Simulation summary

compound & symmetry & case & method & remark & isotropic hyperfine parameter A_iso of ¹⁴N [MHz] & ¹⁴N anisotropic hyperfine constant b (A∥ = a + 2b) [MHz] & e²Qq/h (¹⁴N) [MHz] & EFG asymmetry parameter η & Voronoi atomic spin population ρ [electrons] & l = 0 projected spin population in the atom's PAW sphere [electrons] \\
\hline
β-Si3N4 & P63/m & B on Si's site next to interstitial H, charge -1, spin 1/2, about C1 symmetry, nucleus: N with 3 Si at 1.73 to 1.74 Å, 2.5 Å from the atom with the most spin & hybrid DFT (HSE06) & this charge is never the stable one & 4.12 & 2.21 & -2.37 & 0.05 & 0.035 & 0.002 \\